Q: What does ωB97X-D3(BJ) give for the gas-phase reaction Ru(dmpd)2 + Si(NH2)4 → Ru(dmpd)(NH2) + Si(NH2)3(CH(C(CH2)(CH3))2) (second reactant: a molecular model of an amino group; surface modeled: silicon nitride; dmpd: 2,4-dimethylpentadienyl)?
A: The reacting Ru-C bond length in reactant 1 is 2.15 Å, the Mayer's bond order for the reacting ruthenium-carbon bond in the first-listed reactant is 2.79, the Hirshfeld atomic charge on ruthenium in reactant 1 is 0.38 e, the bond distance d(Si–N) (reactant 2, reacting bond) is 1.72 Å, the MBO of the reacting Si–N bond in reactant 2 is 1.18 and the Hirshfeld partial charge on the Si atom of the second reactant is 0.46 e.

Task: estimate the ωB97X-D3(BJ) result for the transition state of the gas-phase ligand exchange Ru(C2H5)Cp(CO)2 + SiH2I2 → RuCpI(CO)2 + SiH2ICH2CH3 (singlet PES).
Answer: Ru···C separation in the bond undergoing cleavage 2.49 Å, Mayer bond order (MBO) of the Ru–C bond being broken 0.42, Si···I separation in the bond undergoing cleavage 2.69 Å, Mayer bond order (MBO) of the Si–I bond being broken 0.74, r(Ru–I) for the bond being formed 4.01 Å and Mayer's bond order for the nascent ruthenium-iodine bond 0.06